Q: What does HSE06 give for a Ca–B defect pair (Ca_{Ga}–B_{Ga}) in gallium nitride (ground-state structure at each charge state q) (remark: not checked against measurements)?
A: The ΔEf (q = 0) at a hydrostatic volume change ΔV/V0 = -1.5% is 91 meV, the ΔEf (q = 0) at a hydrostatic volume change ΔV/V0 = +1.5% is -97 meV, the change in defect formation energy at -2% biaxial strain in the (001) plane for charge state 0 is 267 meV, the change in defect formation energy at +2% biaxial strain in the (001) plane for charge state 0 is -379 meV, the formation energy at -1% strain under [100] uniaxial stress relative to the unstrained crystal, charge state 0, energetically most favourable orientation is -39 meV and the formation energy at +1% strain under [100] uniaxial stress relative to the unstrained crystal, charge state 0, energetically most favourable orientation is -108 meV.

Task: estimate the r2SCAN+rVV10//rev-vdW-DF2 result for the reaction Ni(tmeda)Cl2* → Ni(tmeda)Cl* + Cl* on Al/Ni-terminated NiAl(110) precovered with 6.1 Cl per nm² (1.64 nm² cell, tmeda: tetramethylethylenediamine) (remark: the same calculation in rev-vdW-DF2 missed its lab check on clean surfaces' barriers; the barrier may be too high, as the path starts above the reactants' lowest state; the layer rearranges into a higher form than its reference, and a lower one may exist; the search may have missed a lower arrangement of the layer; any barrier to entering the layer is left out; no saddle was found on the path; may be bound too weakly, as this method favours another spin).
Answer: barrier along the proposed path, relative to the gas-phase reactant -0.97 eV

Task: estimate the r2SCAN ΔSCF on r2SCAN+rVV10 geometries result for an F atom (bonded to C; F-C 1.34 Å; one of 2 alike) of intact adsorbed hexafluoroacetylacetone (enol) on pristine C54 TiSi₂(001) (surface coverage 0.64 nm⁻²) (remark: not checked against measurements; the thin slab distorts; the surface is metastable, as it has a lower form).
Answer: core-level F 1s binding-energy shift (relative to F bonded to C in gaseous Hhfac, a mean over 3 such atoms, after adding the adsorbate-free surface's work function) -1.97 eV, initial-state part of the F 1s shift (relative to F bonded to C in gaseous Hhfac, a mean over 3 such atoms, after adding the adsorbate-free surface's work function) -0.02 eV and final-state (screening) part of the F 1s shift (relative to F bonded to C in gaseous Hhfac, a mean over 3 such atoms, after adding the adsorbate-free surface's work function) -1.95 eV

Task: estimate the PBEsol on r2SCAN geometries result for the recoil ejection of Br from the surface of clean Ge(100)-p(2×2) buckled-dimer surface after addition of 4.7 Br atoms per nm² (topmost Br, bonded to 1 surface Ge atom, initial velocity along the outward normal, 1.28 nm² supercell, T = 0 K) (remark: the same calculation in r2SCAN missed its lab check on differences between elements' cohesive energies).
Answer: E_removal (neutral Br to infinite separation, unrelaxed) 3.23 eV